Computed values

r2SCAN run on ZnCs2SiO4 (Cmc2_1, No. 36) finished: 2p orbital population per O atom (occupied states) = 5.3, occupied O 2p band center relative to the valence band maximum = -2.05 eV
r2SCAN run on silver iridium fluoride Ag3IrF8 (C2, No. 5) finished: 4d orbital population per Ag atom (occupied states) = 9.8, band center ε_4d − EF of occupied Ag states = -1.74 eV, 5d orbital population per Ir atom (occupied states) = 6.4, band center ε_5d − EF of occupied Ir states = -3.72 eV, 2p orbital population per F atom (occupied states) = 5.6, band center ε_2p − EF of occupied F states = -4.64 eV
r2SCAN run on neodymium cobalt silicide NdCoSi2 (Cmcm, No. 63) finished: 5d orbital population per Nd atom (occupied states) = 2.4, band center ε_5d − EF of occupied Nd states = -2.71 eV, 3d orbital population per Co atom (occupied states) = 8.0, band center ε_3d − EF of occupied Co states = -1.58 eV, 3p orbital population per Si atom (occupied states) = 2.8, band center ε_3p − EF of occupied Si states = -3.22 eV
r2SCAN run on sodium platinum selenide NaPt2Se3 (P-3m1, No. 164) finished: 5d orbital population per Pt atom (occupied states) = 8.7, occupied Pt 5d band center relative to the valence band maximum = -2.66 eV, 4p orbital population per Se atom (occupied states) = 4.4, occupied Se 4p band center relative to the valence band maximum = -3.05 eV
r2SCAN+U run on neptunium titanium oxide NpTi2O6 (C2/m, No. 12) finished: 2p orbital population per O atom (occupied states) = 4.8, occupied O 2p band center relative to the valence band maximum = -3.39 eV
r2SCAN run on Ho2S3 (P21/m) finished: 5d orbital population per Ho atom (occupied states) = 1.8, 3p orbital population per S atom (occupied states) = 4.7, occupied S 3p band center relative to the valence band maximum = -2.19 eV
r2SCAN+rVV10 run on thallium bismuth sulfide Tl4Bi2S5 (Pnma, No. 62) finished: 3p orbital population per S atom (occupied states) = 4.6, occupied S 3p band center relative to the valence band maximum = -2.32 eV
r2SCAN run on PdAsO4 (Pnc2, No. 30) finished: 4d orbital population per Pd atom (occupied states) = 8.1, occupied Pd 4d band center relative to the valence band maximum = -3.77 eV, 4s orbital population per As atom (occupied states) = 0.7, occupied As 4s band center relative to the valence band maximum = -11.26 eV, 4p orbital population per As atom (occupied states) = 1.2, occupied As 4p band center relative to the valence band maximum = -7.40 eV
r2SCAN+rVV10 run on rubidium yttrium plutonium sulfide Rb3Y3PuS8 (R-3m, No. 166) finished: 3p orbital population per S atom (occupied states) = 4.8, occupied S 3p band center relative to the valence band maximum = -1.74 eV
r2SCAN+rVV10 run on SrKPS4 (Pnma, No. 62) finished: 3p orbital population per K atom (occupied states) = 6.0, occupied K 3p band center relative to the valence band maximum = -13.04 eV, 3p orbital population per P atom (occupied states) = 2.8, 3p orbital population per S atom (occupied states) = 4.9, occupied S 3p band center relative to the valence band maximum = -1.96 eV
r2SCAN+rVV10 run on C10H7N3O (P-1) finished: 2p orbital population per C atom (occupied states) = 2.6, occupied C 2p band center relative to the valence band maximum = -5.46 eV, 1s orbital population per H atom (occupied states) = 0.6, occupied H 1s band center relative to the valence band maximum = -6.80 eV, 2p orbital population per O atom (occupied states) = 3.9, occupied O 2p band center relative to the valence band maximum = -6.20 eV
r2SCAN run on Zr3Co2PtAl3 intermetallic (P-62m, No. 189) finished: 3p orbital population per Al atom (occupied states) = 2.4, band center ε_3p − EF of occupied Al states = -2.94 eV